crystal & symmetry & system & theory & result \\
\hline
Hf7Te & Fm-3m & - & DFT-r2SCAN & formation energy from the elements -0.08 eV atom⁻¹ \\
oxygen & P4$_2$/mnm & at 2 gigapascals & HSE06+D3 & cell volume per atom 15.1 Å3/atom \\